Task: estimate the r2SCAN+U result for O9V4 [Cmmm].
Answer: valence-band effective DOS at 300 K 5.6e+19 per cm³, VB1–VB2 splitting in the spin channel of the VBM 0.08 eV and energy separation between the spin-up and spin-down valence-band maxima 1.18 eV

Task: estimate the r²SCAN result for CaIrSr2 [Pnma].
Answer: electronic density of states N(E_F) with SO coupling 0.46 per eV per atom

Task: estimate the r2SCAN shifted to the HSE06 gap result for LaO11Sr2Ta3 [Immm].
Answer: optical absorption edge at 1 μm⁻¹ (direct transitions only) 5.14 eV, calculated absorption onset energy minus bandgap 0.56 eV, optical absorption edge at 10 μm⁻¹ (direct transitions only) 5.49 eV, direct contribution to the absorption coefficient at 589 nm 0.00 per μm and limiting efficiency of a 0.5-micrometre-thick solar cell based on the direct absorption spectrum 0.0 %

Q: What does HSE give for Br5ClNa6 [C2/m]?
A: The calculated band-gap energy is 5.6 eV.

Q: What does r²SCAN give for AlMo4Ti [C2/m]?
A: The cell volume per atom is 16 Å³/atom.

Q: What does r2SCAN+U give for Li7MoO6 [P1]?
A: The density of states effective mass for electrons is 5.3 mₑ, the effective DOS N_c (T = 300 K) is 3.1e+20 per cm³, the energy of the next same-spin conduction band above the lowest conduction band is 0.07 eV, the separation between the spin-up and spin-down conduction band minima is 0.55 eV, the hole eff. mass is 7.1 mₑ and the m*_DOS,h is 9.4 mₑ.

Q: What does r2SCAN+rVV10 give for K2S3Sn2 [I213]?
A: The average electron effective mass is 0.47 mₑ.

Q: What does r²SCAN give for La3Au4In7 [C2/m]?
A: The K_0 is 78 GPa.